When the (001) face of Pd2AuCu2 in C2/m, monoclinic (12.9 Å slab) is calculated with DFT (r2SCAN), the mean nearest-neighbour (NN) spacing is 2.580 Å, the vertical distance between the film's topmost and bottommost nuclei is 11.78 Å and the smallest interatomic separation is 2.542 Å.
When the (100) face of Sb2OS2 in Cmc21, orthorhombic (3.9 Å slab) is calculated with hybrid DFT (HSE06), the mean nearest-neighbour (NN) spacing is 2.185 Å, the vertical distance between the film's topmost and bottommost nuclei is 2.233 Å and the smallest interatomic separation is 1.930 Å.
We ran DFT (r2SCAN) on the (10-10) face of Y3Zn2Ga in P-3m1, trigonal (8.6 Å slab) and found that its mean nearest-neighbour (NN) spacing is 2.934 Å, its vertical distance between the film's topmost and bottommost nuclei is 6.932 Å and its smallest interatomic separation is 2.925 Å.
We ran hybrid DFT (HSE06) on SrGa2S4 in I422, tetragonal (remark: doubtful: two programs disagree under PBEsol) and found that its mean nearest-neighbour (NN) spacing is 2.414 Å and its avg. distance from Ga to its 4 NNs is 2.287 Å.
We ran hybrid DFT (HSE06) on the (100) face of GeSc2Te4 in I-4m2, tetragonal (14.6 Å slab) and found that its mean nearest-neighbour (NN) spacing is 2.814 Å, its vertical distance between the film's topmost and bottommost nuclei is 12.78 Å and its smallest interatomic separation is 2.728 Å.
We ran DFT (r2SCAN) on the (11-20) face of Ti2InN in R-3m, rhombohedral (6.1 Å slab) and found that its mean nearest-neighbour (NN) spacing is 2.237 Å, its vertical distance between the film's topmost and bottommost nuclei is 4.881 Å and its smallest interatomic separation is 1.948 Å.
We ran DFT (PBEsol) on the (001) face of Zr2VMnGe2 in P-4m2, tetragonal (21.2 Å slab) (remark: doubtful) and found that its mean nearest-neighbour (NN) spacing is 2.590 Å, its vertical distance between the film's topmost and bottommost nuclei is 18.72 Å and its smallest interatomic separation is 2.525 Å.
When the (10-10) face of IrCo2Pt in R-3m, rhombohedral (7.6 Å slab) is calculated with DFT (r2SCAN), the mean nearest-neighbour (NN) spacing is 2.514 Å, the vertical distance between the film's topmost and bottommost nuclei is 6.971 Å and the smallest interatomic separation is 2.415 Å.
We ran DFT (PBEsol) on a thin (110)-oriented layer of LaY3In2 (~9 Å thick ({10-10} of the parent hexagonal lattice), outermost In replaced by Al) and found that its mean nearest-neighbour (NN) spacing is 3.018 Å, its thickness t measured between outermost atomic centres is 7.567 Å and its first-neighbor distance from a substitutional site to the film's host atoms is 2.867 Å.
We ran DFT (PBEsol) on the (11-20) surface of Ge2Te3 in R-3m (8.1 Å film) and found that its mean nearest-neighbour (NN) spacing is 2.648 Å, its vertical distance between the film's topmost and bottommost nuclei is 7.001 Å and its smallest interatomic separation is 2.591 Å.
We ran DFT (PBEsol) on a thin (010)-oriented layer of Y2NiGe (ca. 8 Å thick, in the ordered crystal's own setting, outermost Ni sites occupied by Pd) and found that its mean nearest-neighbour (NN) spacing is 2.671 Å, its thickness t measured between outermost atomic centres is 6.167 Å and its first-neighbor distance from a substitutional site to the film's host atoms is 2.691 Å.
We ran DFT (r2SCAN) on the (100) surface of ScNb2Si2 in P4/mbm (10.3 Å film) and found that its mean nearest-neighbour (NN) spacing is 2.563 Å, its vertical distance between the film's topmost and bottommost nuclei is 8.883 Å and its smallest interatomic separation is 2.427 Å.
When the (100) face of TiMo8 in C2/m, monoclinic (6.0 Å slab) is calculated with DFT (r2SCAN), the mean nearest-neighbour (NN) spacing is 2.567 Å, the vertical distance between the film's topmost and bottommost nuclei is 4.952 Å and the smallest interatomic separation is 2.504 Å.
We ran DFT (r2SCAN) on the (11-20) face of ScTe in P63/mmc, hexagonal (10.2 Å slab) and found that its mean nearest-neighbour (NN) spacing is 2.833 Å, its vertical distance between the film's topmost and bottommost nuclei is 8.673 Å and its smallest interatomic separation is 2.772 Å.
When the (110) face of MgZrIrAl in F-43m, cubic (4.5 Å slab) is calculated with DFT (r2SCAN), the mean nearest-neighbour (NN) spacing is 2.551 Å, the vertical distance between the film's topmost and bottommost nuclei is 3.344 Å and the smallest interatomic separation is 2.445 Å.
When the (100) face of FrK2CrO4 in I-42m, tetragonal (12.7 Å slab) is calculated with DFT (r2SCAN), the mean nearest-neighbour (NN) spacing is 2.087 Å, the vertical distance between the film's topmost and bottommost nuclei is 11.26 Å and the smallest interatomic separation is 1.668 Å.
When the (100) face of BaSrCdAs2 in Cmc21, orthorhombic (4.5 Å slab) is calculated with hybrid DFT (HSE06), the mean nearest-neighbour (NN) spacing is 2.780 Å, the vertical distance between the film's topmost and bottommost nuclei is 6.434 Å and the smallest interatomic separation is 2.613 Å.
When the (11-20) face of ordered Ag3In0.5Al0.5 in R-3, rhombohedral (7.6 Å slab) is calculated with DFT (r2SCAN), the mean nearest-neighbour (NN) spacing is 2.680 Å, the vertical distance between the film's topmost and bottommost nuclei is 6.053 Å and the smallest interatomic separation is 2.570 Å.
When the (100) face of NbAsO5 in P4/n, tetragonal (13.2 Å slab) is calculated with hybrid DFT (HSE06), the mean nearest-neighbour (NN) spacing is 1.693 Å, the vertical distance between the film's topmost and bottommost nuclei is 13.05 Å and the smallest interatomic separation is 1.598 Å.
When the (110) face of Ti2TaNbC4 in P4mm, tetragonal (6.6 Å slab) is calculated with DFT (r2SCAN), the mean nearest-neighbour (NN) spacing is 2.126 Å, the vertical distance between the film's topmost and bottommost nuclei is 4.571 Å and the smallest interatomic separation is 2.076 Å.
We ran hybrid DFT (HSE06) on the (010) surface of Cd4ZnSe2Te3 in Imm2 (4.4 Å film) and found that its mean nearest-neighbour (NN) spacing is 2.622 Å, its vertical distance between the film's topmost and bottommost nuclei is 2.935 Å and its smallest interatomic separation is 2.569 Å.
We ran DFT (r2SCAN) on the (100) face of MgIrGe in P4/nmm, tetragonal (12.2 Å slab) and found that its mean nearest-neighbour (NN) spacing is 2.533 Å, its vertical distance between the film's topmost and bottommost nuclei is 11.11 Å and its smallest interatomic separation is 2.390 Å.
When a 2D slab of Ta2CSb2 in R-3m, rhombohedral (thickness 1 layer) is calculated with r²SCAN+D3(BJ), the mean nearest-neighbour (NN) spacing is 2.500 Å, the thickness t measured between outermost atomic centres is 6.910 Å and the lattice parameter a is 3.229 Å.
We ran hybrid DFT (HSE06) on the (100) face of LaBiO2Te in I4mm, tetragonal (8.1 Å slab) and found that its mean nearest-neighbour (NN) spacing is 2.370 Å, its vertical distance between the film's topmost and bottommost nuclei is 6.286 Å and its smallest interatomic separation is 2.066 Å.
We ran DFT (r2SCAN) on the (101) face of Mg2Sc2Ir4B in I4/mmm, tetragonal (9.4 Å slab) and found that its mean nearest-neighbour (NN) spacing is 2.277 Å, its vertical distance between the film's topmost and bottommost nuclei is 8.479 Å and its smallest interatomic separation is 2.055 Å.
When a thin (100)-oriented layer of Ta7Mo (film thickness ~9 Å, {110}-oriented with respect to the parent cubic axes, Cr in place of the outermost Mo) is calculated with DFT (PBEsol), the mean nearest-neighbour (NN) spacing is 2.677 Å, the thickness t measured between outermost atomic centres is 6.874 Å and the first-neighbor distance from a substitutional site to the film's host atoms is 2.525 Å.
When a 2D slab of VNICl3 in P-1, triclinic (number of layers: 2) is calculated with HSE06+D3, the mean nearest-neighbour (NN) spacing is 2.007 Å, the thickness t measured between outermost atomic centres is 13.49 Å and the average layer spacing d_avg is 7.764 Å.
We ran hybrid DFT (HSE06) on the (11-20) face of NaNiO6I in P312, trigonal (7.4 Å slab) and found that its mean nearest-neighbour (NN) spacing is 1.863 Å, its vertical distance between the film's topmost and bottommost nuclei is 7.685 Å and its smallest interatomic separation is 1.742 Å.
When the (010) face of Pb5S2SeTe2 in Imm2, orthorhombic (6.2 Å slab) is calculated with hybrid DFT (HSE06), the mean nearest-neighbour (NN) spacing is 2.819 Å, the vertical distance between the film's topmost and bottommost nuclei is 3.641 Å and the smallest interatomic separation is 2.653 Å.
We ran DFT (r2SCAN) on the (010) surface of CaPtSi in Pnma (8.7 Å film) and found that its mean nearest-neighbour (NN) spacing is 2.568 Å, its vertical distance between the film's topmost and bottommost nuclei is 6.866 Å and its smallest interatomic separation is 2.388 Å.
We ran DFT (r2SCAN) on the (100) face of In6PSb5 in C2/m, monoclinic (12.9 Å slab) and found that its mean nearest-neighbour (NN) spacing is 2.846 Å, its vertical distance between the film's topmost and bottommost nuclei is 12.04 Å and its smallest interatomic separation is 2.595 Å.
When the (10-10) face of Zr3Ir2AuAl3 in P-62m, hexagonal (6.3 Å slab) is calculated with DFT (r2SCAN), the mean nearest-neighbour (NN) spacing is 2.629 Å, the vertical distance between the film's topmost and bottommost nuclei is 4.794 Å and the smallest interatomic separation is 2.564 Å.